Simulation summary

formula; symmetry; system; functional; remark; result
SnGe7Si4; Pm, no. 6; -; GFN1-xTB (tight binding); -; bulk modulus K 73 GPa
Ta2WMn; Pmma, no. 51; (100) slab, t_film = 8.9 Å; LDA; doubtful: it includes the strain energy of another functional's geometry; γ_surf 3.2 J/m^2